Computed values

Within HSE, an O atom (bonded to 2 Hf at 1.93 to 1.94 Å with an angle of 128°; 5.1 Å into the amorphous HfO2 from the SiO2/HfO2 interface nearest the channel's upper face) in a stack of HfO₂/nitrided SiO₂/Si(001) (remark: one small model of the interface) is found to have a ground-state O partial charge from intrinsic atomic orbitals of -0.74 e.